According to RPBE, Pt on Ni's site next to a vacancy of Ni in Ni [Fm-3m] (in the lowest form on its migration path) (remark: a rival form or path lies close; this method missed its lab check) has a lowest eigenvalue of the elastic dipole tensor (positive for lattice expansion) of 0.4 eV, a middle principal value of the elastic dipole tensor P_ij (positive = expands the crystal) of 2.0 eV and a largest principal value of the elastic dipole tensor (positive for lattice expansion) of 2.5 eV. According to HSE, an In monovacancy in indium gallium zinc oxide InGaZnO₄ [P2/m, #10] (ordered cation sublattice, most stable configuration taken separately for each charge state) (remark: the supercell may bias an open shell's anisotropy; not checked against measurements) has a lowest principal value of the elastic dipole tensor for q = -2, E_F = E_VBM (positive = expansive) of -0.4 eV, a P_2 (principal elastic dipole components ordered P_1 ≤ P_2 ≤ P_3, positive = expansive), q = -2, E_F = E_VBM of 3.1 eV and a P_1 in the -2 charge state for E_F = E_v (elastic dipole principal values ordered P_1 ≥ P_2 ≥ P_3, positive for dilatation of the crystal) of 4.5 eV. At the HSE level, an O interstitial neighboring a N interstitial in c-Si (ground-state configuration in each charge state) shows a lowest principal value of the elastic dipole tensor for q = -1, E_F = E_VBM (positive = expansive) of -3.3 eV, a P_2 (principal elastic dipole components ordered P_1 ≤ P_2 ≤ P_3, positive = expansive), q = -1, E_F = E_VBM of 4.2 eV and a P_1 in the -1 charge state for E_F = E_v (elastic dipole principal values ordered P_1 ≥ P_2 ≥ P_3, positive for dilatation of the crystal) of 20.9 eV. According to DD-r2SCAN, an Al monovacancy neighboring a F-for-O substitution in corundum (Al₂O₃) (ground-state configuration in each charge state) (remark: not checked against measurements) has a lowest principal value of the elastic dipole tensor for q = -2, E_F = E_VBM (positive = expansive) of 1.3 eV, a P_2 (principal elastic dipole components ordered P_1 ≤ P_2 ≤ P_3, positive = expansive), q = -2, E_F = E_VBM of 10.2 eV and a P_1 in the -2 charge state for E_F = E_v (elastic dipole principal values ordered P_1 ≥ P_2 ≥ P_3, positive for dilatation of the crystal) of 11.7 eV. According to r²SCAN, a N-for-O substitution neighboring an Al-for-Hf substitution in hafnium oxide HfO₂ [Pca2₁, #29] (ground-state configuration in each charge state) (remark: the supercell may bias an open shell's anisotropy; not checked against measurements) has a lowest principal value of the elastic dipole tensor for q = -1, E_F = E_VBM (positive = expansive) of -4.8 eV, a P_2 (principal elastic dipole components ordered P_1 ≤ P_2 ≤ P_3, positive = expansive), q = -1, E_F = E_VBM of -2.9 eV and a P_1 in the -1 charge state for E_F = E_v (elastic dipole principal values ordered P_1 ≥ P_2 ≥ P_3, positive for dilatation of the crystal) of 4.3 eV. At the r²SCAN level, an In-for-Si substitution in B31 NiSi (remark: not checked against measurements) shows a lowest eigenvalue of the elastic dipole tensor (positive for lattice expansion) of 9.4 eV, a middle principal value of the elastic dipole tensor P_ij (positive = expands the crystal) of 9.7 eV and a largest principal value of the elastic dipole tensor (positive for lattice expansion) of 11.8 eV. According to HSEsol, Ga on Sn's site next to interstitial H in rutile SnO2 [P42/mnm] (in its lowest form at each charge) (remark: the supercell may bias an open shell's anisotropy; not checked against measurements) has a lowest principal value of the elastic dipole tensor for q = +1, E_F = E_VBM (positive = expansive) of -4.4 eV, a P_2 (principal elastic dipole components ordered P_1 ≤ P_2 ≤ P_3, positive = expansive), q = +1, E_F = E_VBM of -2.8 eV and a P_1 in the +1 charge state for E_F = E_v (elastic dipole principal values ordered P_1 ≥ P_2 ≥ P_3, positive for dilatation of the crystal) of 0.3 eV. According to r²SCAN, interstitial Pt in β-Si3N4 [P63/m] (in the lowest form on its migration path) (remark: not checked against measurements) has a lowest principal elastic dipole moment at charge 0 (positive sign: defect expands the lattice) of 4.7 eV, an intermediate principal elastic dipole component, charge 0 (sign convention: positive = expansive) of 4.7 eV and a highest principal component of the elastic dipole tensor, P_max (charge state 0, positive for expansion of the host) of 8.4 eV. According to r²SCAN, a substitutional In atom in α-Ti [P6₃/mmc, #194] (remark: the same calculation in PBEsol missed its lab check) has a lowest eigenvalue of the elastic dipole tensor (positive for lattice expansion) of 1.7 eV, a middle principal value of the elastic dipole tensor P_ij (positive = expands the crystal) of 1.7 eV and a largest principal value of the elastic dipole tensor (positive for lattice expansion) of 4.7 eV. According to DD-r2SCAN, a H interstitial neighboring an Al-for-Mg substitution in periclase (MgO) (ground-state configuration in each charge state) (remark: not checked against measurements) has a lowest principal elastic dipole moment at charge 0 (positive sign: defect expands the lattice) of 4.2 eV, an intermediate principal elastic dipole component, charge 0 (sign convention: positive = expansive) of 5.8 eV and a highest principal component of the elastic dipole tensor, P_max (charge state 0, positive for expansion of the host) of 12.0 eV. At the r²SCAN level, interstitial Mn in 4H-SiC [P63mc] (in the lowest form on its migration path) (remark: the supercell may bias an open shell's anisotropy; not checked against measurements) shows a lowest principal value of the elastic dipole tensor for q = +2, E_F = E_VBM (positive = expansive) of 11.9 eV, a P_2 (principal elastic dipole components ordered P_1 ≤ P_2 ≤ P_3, positive = expansive), q = +2, E_F = E_VBM of 20.7 eV and a P_1 in the +2 charge state for E_F = E_v (elastic dipole principal values ordered P_1 ≥ P_2 ≥ P_3, positive for dilatation of the crystal) of 20.7 eV. According to HSE, a Si-for-Hf substitution neighboring a N-for-O substitution in ordered Hf₀.₅Zr₀.₅O₂ [Pc, #7] (atomically ordered alloy, global-minimum geometry for each charge state q) (remark: not checked against measurements) has a lowest principal value of the elastic dipole tensor for q = -1, E_F = E_VBM (positive = expansive) of 8.2 eV, a P_2 (principal elastic dipole components ordered P_1 ≤ P_2 ≤ P_3, positive = expansive), q = -1, E_F = E_VBM of 9.8 eV and a P_1 in the -1 charge state for E_F = E_v (elastic dipole principal values ordered P_1 ≥ P_2 ≥ P_3, positive for dilatation of the crystal) of 14.7 eV. At the r²SCAN level, a N-for-O substitution neighboring a Cl-for-O substitution in beta-Ga₂O₃ (ground-state configuration in each charge state) (remark: the supercell may bias an open shell's anisotropy; not checked against measurements) shows a lowest principal value of the elastic dipole tensor for q = +1, E_F = E_VBM (positive = expansive) of 11.3 eV, a P_2 (principal elastic dipole components ordered P_1 ≤ P_2 ≤ P_3, positive = expansive), q = +1, E_F = E_VBM of 14.9 eV and a P_1 in the +1 charge state for E_F = E_v (elastic dipole principal values ordered P_1 ≥ P_2 ≥ P_3, positive for dilatation of the crystal) of 15.1 eV. At the r²SCAN level, a La monovacancy neighboring a N-for-O substitution in hexagonal La₂O₃ (ground-state configuration in each charge state) (remark: not checked against measurements) shows a lowest principal value of the elastic dipole tensor for q = +2, E_F = E_VBM (positive = expansive) of -0.7 eV, a P_2 (principal elastic dipole components ordered P_1 ≤ P_2 ≤ P_3, positive = expansive), q = +2, E_F = E_VBM of 0.0 eV and a P_1 in the +2 charge state for E_F = E_v (elastic dipole principal values ordered P_1 ≥ P_2 ≥ P_3, positive for dilatation of the crystal) of 8.6 eV. At the r²SCAN level, a Si antisite on the Hf site in zircon-type HfSiO₄ (ground-state configuration in each charge state) (remark: not checked against measurements) shows a lowest principal value of the elastic dipole tensor for q = -2, E_F = E_VBM (positive = expansive) of 11.9 eV, a P_2 (principal elastic dipole components ordered P_1 ≤ P_2 ≤ P_3, positive = expansive), q = -2, E_F = E_VBM of 16.5 eV and a P_1 in the -2 charge state for E_F = E_v (elastic dipole principal values ordered P_1 ≥ P_2 ≥ P_3, positive for dilatation of the crystal) of 19.1 eV. At the HSE level, an Au interstitial in diamond (C) (lowest-energy state along the hop path) (remark: the same calculation in r2SCAN missed its lab check) shows a lowest principal value of the elastic dipole tensor for q = +1, E_F = E_VBM (positive = expansive) of 50.2 eV, a P_2 (principal elastic dipole components ordered P_1 ≤ P_2 ≤ P_3, positive = expansive), q = +1, E_F = E_VBM of 62.3 eV and a P_1 in the +1 charge state for E_F = E_v (elastic dipole principal values ordered P_1 ≥ P_2 ≥ P_3, positive for dilatation of the crystal) of 106.2 eV. At the DD-r2SCAN level, a Rh-for-Zr substitution in monoclinic ZrO₂ (ground-state configuration in each charge state) (remark: the supercell may bias an open shell's anisotropy; not checked against measurements) shows a lowest principal elastic dipole moment at charge 0 (positive sign: defect expands the lattice) of -12.2 eV, an intermediate principal elastic dipole component, charge 0 (sign convention: positive = expansive) of -1.8 eV and a highest principal component of the elastic dipole tensor, P_max (charge state 0, positive for expansion of the host) of 3.0 eV. According to DD-r2SCAN, an Ir interstitial in α-GaN (ground-state configuration in each charge state) (remark: not checked against measurements) has a lowest principal elastic dipole moment at charge 0 (positive sign: defect expands the lattice) of 25.2 eV, an intermediate principal elastic dipole component, charge 0 (sign convention: positive = expansive) of 28.9 eV and a highest principal component of the elastic dipole tensor, P_max (charge state 0, positive for expansion of the host) of 34.6 eV. According to r²SCAN, a Sr-for-Al substitution in wurtzite AlN (ground-state configuration in each charge state) (remark: not checked against measurements) has a lowest principal elastic dipole moment at charge 0 (positive sign: defect expands the lattice) of 18.3 eV, an intermediate principal elastic dipole component, charge 0 (sign convention: positive = expansive) of 21.5 eV and a highest principal component of the elastic dipole tensor, P_max (charge state 0, positive for expansion of the host) of 24.4 eV. At the DD-r2SCAN level, an As-for-Si substitution in α-quartz SiO₂ (ground-state configuration in each charge state) (remark: not checked against measurements) shows a lowest principal value of the elastic dipole tensor for q = -1, E_F = E_VBM (positive = expansive) of 2.8 eV, a P_2 (principal elastic dipole components ordered P_1 ≤ P_2 ≤ P_3, positive = expansive), q = -1, E_F = E_VBM of 4.0 eV and a P_1 in the -1 charge state for E_F = E_v (elastic dipole principal values ordered P_1 ≥ P_2 ≥ P_3, positive for dilatation of the crystal) of 8.0 eV. According to DD-r2SCAN, a F-for-O substitution neighboring an As-for-Ge substitution in rutile GeO₂ (ground-state configuration in each charge state) (remark: the pair may not be bound; not checked against measurements) has a lowest principal value of the elastic dipole tensor for q = +2, E_F = E_VBM (positive = expansive) of 0.7 eV, a P_2 (principal elastic dipole components ordered P_1 ≤ P_2 ≤ P_3, positive = expansive), q = +2, E_F = E_VBM of 1.1 eV and a P_1 in the +2 charge state for E_F = E_v (elastic dipole principal values ordered P_1 ≥ P_2 ≥ P_3, positive for dilatation of the crystal) of 7.9 eV. According to DD-r2SCAN, a N-for-O substitution in bixbyite Y₂O₃ (ground-state configuration in each charge state) (remark: the supercell may bias an open shell's anisotropy; not checked against measurements) has a lowest principal value of the elastic dipole tensor for q = +2, E_F = E_VBM (positive = expansive) of -0.5 eV, a P_2 (principal elastic dipole components ordered P_1 ≤ P_2 ≤ P_3, positive = expansive), q = +2, E_F = E_VBM of 4.5 eV and a P_1 in the +2 charge state for E_F = E_v (elastic dipole principal values ordered P_1 ≥ P_2 ≥ P_3, positive for dilatation of the crystal) of 10.8 eV. According to r²SCAN, a Ni-for-In substitution in cubic In₂O₃ (ground-state configuration in each charge state) (remark: the supercell may bias an open shell's anisotropy; not checked against measurements) has a lowest principal elastic dipole moment at charge 0 (positive sign: defect expands the lattice) of -13.2 eV, an intermediate principal elastic dipole component, charge 0 (sign convention: positive = expansive) of -9.8 eV and a highest principal component of the elastic dipole tensor, P_max (charge state 0, positive for expansion of the host) of -7.7 eV. According to HSE, a H interstitial neighboring an O monovacancy in anatase TiO₂ (ground-state configuration in each charge state) (remark: the pair may not be bound; not checked against measurements) has a lowest principal value of the elastic dipole tensor for q = +3, E_F = E_VBM (positive = expansive) of 9.6 eV, a P_2 (principal elastic dipole components ordered P_1 ≤ P_2 ≤ P_3, positive = expansive), q = +3, E_F = E_VBM of 14.8 eV and a P_1 in the +3 charge state for E_F = E_v (elastic dipole principal values ordered P_1 ≥ P_2 ≥ P_3, positive for dilatation of the crystal) of 20.6 eV.